Crystal, Space group, System, Method, Result
ScNi2Al3, P63/mmc, -, r²SCAN+rVV10, density of electronic states g(E) within roughly 0.4 eV on either side of the Fermi level 0.378 states/eV per atom
Cu₂Mg, P6₃/mmc, "Ag dopant on a Mg site, 1 out of 12", r²SCAN, unit cell dimension a 4.922 angstrom; c-axis length 7.994 angstrom; average distance from the impurity site to the 16 nearest atoms 2.899 angstrom; volume change per atom -0.407 %